| compound | symmetry | case | theory | remark | result | measured |
|---|---|---|---|---|---|---|
| cubic BiKNa2 | Fm-3m, no. 225 | - | DFT-LDA | - | Voigt–Reuss–Hill shear modulus 14.35 GPa; Young's modulus E in the Hill approximation 35.11 GPa; C11 33.61 GPa; C12 14.93 GPa; C44 19.14 GPa; ν (Hill average) 0.223 | - |
| orthorhombic Mo2Ni9Ti | Fmmm, no. 69 | - | BLYP | - | density of electronic states g(E) within roughly 0.4 eV on either side of the Fermi level 0.688 states/eV per atom | - |
| hexagonal B6Mo2Sc | P6/mmm, no. 191 | - | r2SCAN meta-GGA | - | atomic volume 8.9 Å3/atom | - |
| orthorhombic NiSi | Pmmn, no. 59 | with the lattice vectors of NiAl | HSE06 hybrid DFT | - | calculated energy band gap 0.00 eV | unstrained NiSi (Pnma): band gap = 0 eV (metallic, no gap) |
| orthorhombic HfO8Si2Sn | Cmmm, no. 65 | - | LMBJ | - | calculated energy band gap 4.67 eV | - |
| rhombohedral ordered Ti1.5Zr1.5Au | R32, no. 155 | with the lattice vectors of Ti3Nb3Au2 | MS-PBEl | - | density of electronic states g(E) within roughly 0.2 eV on either side of the Fermi level 0.839 states/eV per atom | - |
| hexagonal CdPRb | P-6m2, no. 187 | - | DFT (PBEsol) | - | calculated energy band gap 0.15 eV | - |
| Cd3Mg2S5 | I-4m2 | - | mBEEF | doubtful: it includes the strain energy of another functional's geometry | formation energy per atom -1.11 eV per atom | - |
| Ga2AlInAs3Sb | Cm | +2% biaxial strain in the (100) plane | DFT (PBEsol) | - | atomic volume 26.2 Å3/atom | - |
| monoclinic PtTi | P2_1/m, no. 11 | - | r2SCAN meta-GGA | - | density of electronic states g(E) within roughly 0.2 eV on either side of the Fermi level 0.815 states/eV per atom; Fermi velocity averaged over the Fermi surface 3.540 10⁵ m/s | - |
| orthorhombic B2CrRe | Amm2, no. 38 | - | HSEsol | - | atomic volume 8.9 Å3/atom | - |
| trigonal ordered AlAs0.5Sb0.5 | P3m1, no. 156 | - | WC | doubtful: the gap is so narrow that the bands may be inverted | direction-averaged hole mass mh (harmonic mean) 0.210 m₀ | - |